DFT results

r²SCAN gives Cs2InCrI3Cl3 (Fmm2) (remark: doubtful: the cell and its end members may not have kept one structure) an energy of mixing from Cs2InCrCl6 and Cs2InCrI6 in the Fm-3m structure of 21.81 meV/atom.